DFT results

At the SevenNet-0 (machine-learned potential) level, Ga$_7$N$_6$Sb (#160) shows a Hill-averaged shear modulus G$_H$ of 33.86 GPa, a VRH Young's modulus of 90.51 GPa, a second-order elastic constant C$_{11}$ of 205.9 GPa, a second-order elastic constant C$_{12}$ of 90.29 GPa, a second-order elastic constant C$_{13}$ of 39.68 GPa and a second-order elastic constant C$_{33}$ of 125.0 GPa.
According to CHGNet 0.3.0 (machine-learned potential), Pb2CoWO6 (C2/m) has a Hill-averaged shear modulus G$_H$ of 23.09 GPa, a VRH Young's modulus of 65.04 GPa, an isotropic Poisson ratio (VRH) of 0.409, a longitudinal sound velocity v$_l$ (polycrystalline) of 3.986 km/s, an aggregate shear-wave velocity V$_S$ of 1.566 km/s and a Θ$_D$ (elastic) of 223.1 K.